formula & symmetry & case & theory & remark & result \\
\hline
wurtzite GaN & P63mc & P on N's site next to S on N's site & HSE06 & - & pairing energy (isolated defects minus complex) for P$_\text{N}^{0}$ + S$_\text{N}^{+}$ -> (P$_\text{N}$–S$_\text{N}$)$^{+}$ -0.03 eV \\
m-ZrO$_2$ & - & complex formed by zirconium-site hafnium and a vacancy on the oxygen sublattice & PBE0 & - & pairing energy (isolated defects minus complex) for Hf$_\text{Zr}^{0}$ + V$_\text{O}^{2+}$ -> (Hf$_\text{Zr}$–V$_\text{O}$)$^{2+}$ 0.01 eV; pairing energy (isolated defects minus complex) for Hf$_\text{Zr}^{0}$ + V$_\text{O}^{+}$ -> (Hf$_\text{Zr}$–V$_\text{O}$)$^{+}$ -0.04 eV; pairing energy (isolated defects minus complex) for Hf$_\text{Zr}^{0}$ + V$_\text{O}^{0}$ -> (Hf$_\text{Zr}$–V$_\text{O}$)$^{0}$ -0.03 eV; pairing energy (isolated defects minus complex) for Hf$_\text{Zr}^{0}$ + V$_\text{O}^{-}$ -> (Hf$_\text{Zr}$–V$_\text{O}$)$^{-}$ -0.04 eV \\
monoclinic HfO2 & P21/c & In on Hf's site next to Y on Hf's site & HSE06 & - & pairing energy (isolated defects minus complex) for In$_\text{Hf}^{-}$ + Y$_\text{Hf}^{-}$ -> (In$_\text{Hf}$–Y$_\text{Hf}$)$^{2-}$ -0.16 eV \\
cubic In$_2$O$_3$ & - & complex formed by indium-site zirconium and a hydrogen interstitial defect & HSE06 & - & pairing energy (isolated defects minus complex) for Fermi level at the host's own trapped hole's level -0.32 eV; pairing energy (isolated defects minus complex) for E$_F$ at midgap -0.32 eV; pairing energy (isolated defects minus complex) for E$_F$ at the CBM -0.32 eV; pairing energy (isolated defects minus complex) for neutral pair from neutral constituents -0.32 eV \\
alpha-Al2O3 & R-3c & Mg on Al's site next to a vacancy of Al & HSE06 & Mg_Al–v_Al(-4) may not be converged; Mg_Al–v_Al can rearrange into a lower defect; v_Al can rearrange into a lower defect & pairing energy (isolated defects minus complex) for E$_F$ at midgap -1.12 eV; pairing energy (isolated defects minus complex) for E$_F$ at the CBM -1.12 eV \\
zinc-blende GaAs & - & complex formed by gallium-site beryllium and arsenic-site oxygen & r2SCAN & the host may rearrange around Be_Ga–O_As(-2); the host may rearrange around O_As(-1) & pairing energy (isolated defects minus complex) for Be$_\text{Ga}^{-}$ + O$_\text{As}^{-}$ -> (Be$_\text{Ga}$–O$_\text{As}$)$^{2-}$ 0.23 eV \\
diamond cubic Si & - & complex formed by a carbon substitutional and an iron interstitial defect & HSE06 & - & pairing energy (isolated defects minus complex) for E$_F$ at the VBM -0.03 eV; pairing energy (isolated defects minus complex) for E$_F$ at midgap -0.03 eV; pairing energy (isolated defects minus complex) for E$_F$ at the CBM -0.13 eV; pairing energy (isolated defects minus complex) for neutral pair from neutral constituents -0.13 eV \\
HfZrO$_4$ & Pc & complex formed by hafnium-site silicon and a vacancy on the zirconium sublattice, an ordered alloy & HSE06 & Si_Hf–v_Zr(0) can rearrange into a lower defect; the host may rearrange around Si_Hf–v_Zr(0); Si_Hf–v_Zr can rearrange into a lower defect; v_Zr(0) can rearrange into a lower defect; the host may rearrange around v_Zr(0); v_Zr can rearrange into a lower defect & pairing energy (isolated defects minus complex) for Fermi level at the host's own trapped hole's level 0.07 eV; pairing energy (isolated defects minus complex) for neutral pair from neutral constituents 0.76 eV \\
beta-Si$_3$N$_4$ & P6$_3$/m & complex formed by silicon-site magnesium and a hydrogen interstitial defect & HSE06 & - & pairing energy (isolated defects minus complex) for Mg$_\text{Si}^{-}$ + H$_\text{i}^{+}$ -> (Mg$_\text{Si}$–H$_\text{i}$)$^{0}$ 1.17 eV; pairing energy (isolated defects minus complex) for Mg$_\text{Si}^{2-}$ + H$_\text{i}^{+}$ -> (Mg$_\text{Si}$–H$_\text{i}$)$^{-}$ 1.88 eV; pairing energy (isolated defects minus complex) for Mg$_\text{Si}^{2-}$ + H$_\text{i}^{-}$ -> (Mg$_\text{Si}$–H$_\text{i}$)$^{3-}$ -0.81 eV \\
periclase (MgO) & - & complex formed by magnesium-site boron and oxygen-site fluorine & HSE06 & B_Mg–F_O can rearrange into a lower defect; some electrons of B_Mg(-2) may be the host's own & pairing energy (isolated defects minus complex) for B$_\text{Mg}^{2-}$ + F$_\text{O}^{+}$ -> (B$_\text{Mg}$–F$_\text{O}$)$^{-}$ 1.87 eV \\
c-BAs & - & complex formed by boron-site beryllium and a vacancy on the arsenic sublattice & HSE06 & Be_B–v_As can rearrange into a lower defect; v_As(+1) can rearrange into a lower defect & pairing energy (isolated defects minus complex) for Be$_\text{B}^{-}$ + V$_\text{As}^{+}$ -> (Be$_\text{B}$–V$_\text{As}$)$^{0}$ 1.43 eV \\
wurtzite AlN & - & complex formed by aluminum-site beryllium and nitrogen-site carbon & HSE06 & - & pairing energy (isolated defects minus complex) for E$_F$ at midgap -0.72 eV; pairing energy (isolated defects minus complex) for E$_F$ at the CBM -0.82 eV; pairing energy (isolated defects minus complex) for neutral pair from neutral constituents 1.14 eV \\
InGaZnO$_4$ & P2/m & complex formed by gallium-site silicon and a vacancy on the zinc sublattice, an ordered alloy & HSE06 & the host may rearrange around Si_Ga–v_Zn(+2); a lower state of Si_Ga–v_Zn(+2) may be missing; the host may rearrange around v_Zn(+1); a lower state of v_Zn(+1) may be missing & pairing energy (isolated defects minus complex) for Si$_\text{Ga}^{+}$ + V$_\text{Zn}^{+}$ -> (Si$_\text{Ga}$–V$_\text{Zn}$)$^{2+}$ 0.14 eV \\
4H-SiC & - & complex formed by a carbon self-interstitial and a fluorine interstitial defect & HSE06 & the host may rearrange around C_i–F_i(+3) & pairing energy (isolated defects minus complex) for C$_\text{i}^{2+}$ + F$_\text{i}^{+}$ -> (C$_\text{i}$–F$_\text{i}$)$^{3+}$ 1.74 eV \\
diamond-cubic Ge & - & complex formed by a boron substitutional and a boron substitutional & HSE06 & - & pairing energy (isolated defects minus complex) for B$_\text{Ge}^{-}$ + B$_\text{Ge}^{-}$ -> (B$_\text{Ge}$–B$_\text{Ge}$)$^{2-}$ -0.73 eV \\
h-BN & P6$_3$/mmc & complex formed by nitrogen-site carbon and a hydrogen interstitial defect & HSE06 & - & pairing energy (isolated defects minus complex) for C$_\text{N}^{-}$ + H$_\text{i}^{+}$ -> (C$_\text{N}$–H$_\text{i}$)$^{0}$ 3.00 eV \\
β-Ga$_2$O$_3$ & C2/m & complex formed by gallium-site indium and an oxygen self-interstitial & HSE06 & - & pairing energy (isolated defects minus complex) for E$_F$ at midgap -0.10 eV; pairing energy (isolated defects minus complex) for E$_F$ at the CBM 0.34 eV; pairing energy (isolated defects minus complex) for neutral pair from neutral constituents -0.10 eV \\
α-quartz SiO$_2$ & - & complex formed by silicon-site boron and silicon-site tin & r2SCAN & - & pairing energy (isolated defects minus complex) for B$_\text{Si}^{0}$ + Sn$_\text{Si}^{0}$ -> (B$_\text{Si}$–Sn$_\text{Si}$)$^{0}$ 0.40 eV \\
zinc-blende GaP & F$\bar{4}$3m & complex formed by phosphorus-site nitrogen and a vacancy on the phosphorus sublattice & HSE06 & N_P–v_P(-3) can rearrange into a lower defect; N_P–v_P can rearrange into a lower defect; v_P(-3) can rearrange into a lower defect; v_P can rearrange into a lower defect; a lower state of v_P(-3) may be missing & pairing energy (isolated defects minus complex) for N$_\text{P}^{0}$ + V$_\text{P}^{3-}$ -> (N$_\text{P}$–V$_\text{P}$)$^{3-}$ 0.39 eV \\
ZnTe & F-43m & Al on Zn's site next to a vacancy of Te & HSE06 & Al_Zn–v_Te can rearrange into a lower defect; v_Te can rearrange into a lower defect & pairing energy (isolated defects minus complex) for Al$_\text{Zn}^{+}$ + V$_\text{Te}^{2+}$ -> (Al$_\text{Zn}$–V$_\text{Te}$)$^{3+}$ -1.18 eV; pairing energy (isolated defects minus complex) for Al$_\text{Zn}^{+}$ + V$_\text{Te}^{0}$ -> (Al$_\text{Zn}$–V$_\text{Te}$)$^{+}$ 0.14 eV \\
CuAu-I ordered InGaAs$_2$ & - & complex formed by gallium-site zinc and a hydrogen interstitial defect, an ordered alloy & HSE06 & - & pairing energy (isolated defects minus complex) for E$_F$ at the VBM 0.68 eV; pairing energy (isolated defects minus complex) for E$_F$ at midgap 0.68 eV; pairing energy (isolated defects minus complex) for E$_F$ at the CBM 0.68 eV; pairing energy (isolated defects minus complex) for neutral pair from neutral constituents 1.31 eV \\
zinc-blende InP & F-43m & Be on In's site next to a vacancy of In & HSE06 & Be_In–v_In can rearrange into a lower defect; v_In can rearrange into a lower defect & pairing energy (isolated defects minus complex) for Be$_\text{In}^{-}$ + V$_\text{In}^{2-}$ -> (Be$_\text{In}$–V$_\text{In}$)$^{3-}$ -0.31 eV \\
fluorite CaF$_2$ & - & complex formed by calcium-site yttrium and a fluorine self-interstitial & r2SCAN & the host may rearrange around Y_Ca–F_i(-1) & pairing energy (isolated defects minus complex) for Y$_\text{Ca}^{0}$ + F$_\text{i}^{-}$ -> (Y$_\text{Ca}$–F$_\text{i}$)$^{-}$ 0.35 eV \\
wurtzite ZnO & P6$_3$mc & complex formed by a hydrogen interstitial defect and a hydrogen interstitial defect & r2SCAN & - & pairing energy (isolated defects minus complex) for H$_\text{i}^{+}$ + H$_\text{i}^{+}$ -> (H$_\text{i}$–H$_\text{i}$)$^{2+}$ -0.28 eV \\
zircon-type HfSiO$_4$ & - & complex formed by silicon on the hafnium site and a vacancy on the hafnium sublattice & HSE06 & the host may rearrange around Si_Hf–v_Hf(+3); the host may rearrange around v_Hf(+2) & pairing energy (isolated defects minus complex) for Si$_\text{Hf}^{+}$ + V$_\text{Hf}^{2+}$ -> (Si$_\text{Hf}$–V$_\text{Hf}$)$^{3+}$ 1.71 eV \\
A-type La$_2$O$_3$ & - & complex formed by oxygen-site fluorine and an oxygen self-interstitial & HSE06 & F_O–O_i(-1) has rearranged away from the named sites & pairing energy (isolated defects minus complex) for E$_F$ at midgap 1.17 eV \\